Simulation summary

NaSmSe2 (sodium samarium selenide) (space group #166) by r²SCAN and r²SCAN+rVV10 → ωLO,max 219 cm⁻¹
SrHf(PO4)2 (space group C2/c) by DFT-r2SCAN → ωLO,max 1205 cm⁻¹
AlC4N2H4Br3 (space group #15) by r²SCAN and r²SCAN+rVV10 → ωLO,max 3208 cm⁻¹
infinite-layer SrCuO2 by PBEsol+U → ωLO,max 578 cm⁻¹
ZrGe2O6 (space group #15) by DFT-r2SCAN → ωLO,max 990 cm⁻¹
TiTaSbO6 (space group #2) by DFT-r2SCAN → ωLO,max 897 cm⁻¹
emplectite (BiCuS2) by r²SCAN and r²SCAN+rVV10 → ωLO,max 329 cm⁻¹
Rb2MoAs2O9 (space group #2) by DFT-r2SCAN → ωLO,max 979 cm⁻¹